DFT results

CsCl-type OsAl, (310) surface by DFT-r2SCAN => surface energy 2.8 J/m²
Si (top layer: 20 nm, P 4×10²⁰ cm⁻³, substrate: B 4×10¹⁸ cm⁻³, anneal: 0.001 s at 1200 °C) by PBEsol => drive-in 2.25 nm, sheet resistance 253 Ω/sq, slope at the junction 0.514 nm/decade, active dopant at the surface 32.5 10¹⁹ cm⁻³
Ag Σ5(210) with Sc by PBE => work of separation 1.42 J/m², segregation energy of the least bound solute -0.154 eV, boundary expansion 0.831 Å
LiAlPH [P3m1] by r2SCAN+rVV10 => density 1.74 g/cm³, cohesive energy 3.34 eV/atom
SrUO4 [Pbcm] by r2SCAN+rVV10 => volume 15 Å³ per atom
fluorite-type nickel disilicide, (110) surface, spin-unpolarized by r2SCAN+rVV10 => work function 4.7 eV; vs measured: NiSi2 (Fm-3m): work function = 5.03 eV
Si: silicon with 1 B and 1 Si added, structure 48b1cc by PBEsol => energy from the start -0.61 eV
Cs₂Cu₂TiSe₄ [P4₂/mcm] by DFT-r2SCAN => magnetic moment 0.0 μB per atom
copper tantalum telluride (Cu₃TaTe₄) [P4̄3m] by DFT-r2SCAN => magnetic moment 0.0 μB per atom
B-doped Cu Σ5(210) GB (2 dopant atoms) by PBE => boundary energy -0.500 J/m², segregation energy -1.27 eV per solute, boundary expansion 0.556 Å
demicheleite-(Cl) (bismuth thiochloride) [Pnma], (201) surface by r2SCAN+rVV10 => surface energy 0.3 J/m²
Cs₂Li₃InO₄ [Ibam] by DFT-r2SCAN => formation energy -1.7 eV per atom
SrGeTeO6 [P312], interstitial H by the study of a defect (r2SCAN, against HSE06's band edges) => defect's formation energy in mid-gap, under the growth that favours it 0.22 eV, formation energy of interstitial H⁺ at the valence-band top, from H2 gas -2.41 eV
MoSe2, doped with 10^20.6 cm⁻³ Nb, grown at 1100 °C with anion share 0.75 by r2SCAN => log10 of the holes per cm³ 20.60, acceptor level 0.0840 eV, log10 of the solubility per cm³ 21.01, supersaturation -0.277 eV
CaCo3Ru3P4 [P-6m2] by DFT-PBEsol => magnetic moment 0.0 μB per atom
10 um 3C-AlN with 2E15/cm3 doping by PBE bands corrected to HSE06 with PBE electron-phonon scattering, in energy-diffusion and device equations => breakdown voltage 3570 V